{"compound": "Zr2Se5S", "space_group": "Pm", "method": "DD-r2SCANH with spin-orbit coupling", "Eg^dir − Eg (DD-r2SCANH) [eV]": 0.08}
{"compound": "MoKOCl₅", "space_group": "C2/m", "system": "(201̄) face", "method": "r2SCAN+rVV10", "E_surf [J/m²]": 0.10}
{"compound": "Zn₄Cd₃HgMg₄As₈", "space_group": "I4₁", "method": "DFT (r2SCAN)", "bulk modulus K [GPa]": 54}
{"compound": "AlGaF₄", "space_group": "Cc", "system": "(100) face", "method": "DFT (r2SCAN)", "remark": "may be polar", "E_surf [J/m²]": 1.87}
{"compound": "Po2Te", "space_group": "P-3m1", "method": "DFT (r2SCAN)", "E_form [eV atom⁻¹]": 0.00}
{"compound": "Sn₄PbZnNa₂", "space_group": "Cc", "method": "DFT (r2SCAN)", "E_form [eV atom⁻¹]": -0.14}
{"compound": "CeCdN2", "space_group": "P3m1", "method": "hybrid DFT (HSE06)", "average volume per atom [Å³/atom]": 15.8}
{"compound": "RhAlO₃", "space_group": "R3c", "system": "temperature: 300", "method": "DFT (r2SCAN)", "lattice thermal conductivity κL in the c direction at 300 K from the phonon BTE with the r2SCAN functional [W m⁻¹ K⁻¹]": 38.50}